Ti₄RuAlN₂ (P6̄m2, no. 187), Sb substituting for Ru (Sb_Ru), 1-in-4 replacement
functional: r2SCAN
cell length a: 2.968 Å
c: 13.49 Å
average distance from the impurity site to the 12 nearest atoms: 2.885 Å
ΔV_atom/V_atom: 2.113 %

BaAu₈Cu₄ (C2/m, no. 12), In substituting for Au (In_Au) (14-fold site), 1-in-16 replacement
functional: PBEsol
cell length a: 10.58 Å
unit-cell parameter b: 9.158 Å
c: 5.277 Å
average distance from the impurity site to the 14 nearest atoms: 3.009 Å
ΔV_atom/V_atom: 0.970 %